Calculated properties

orthorhombic Cr5B6 in Cmmm / r2SCAN / heat of formation -0.39 eV/atom
monoclinic Zr2Se3 in C2/m / r2SCAN / G-modulus 42 GPa / tensile modulus 106 GPa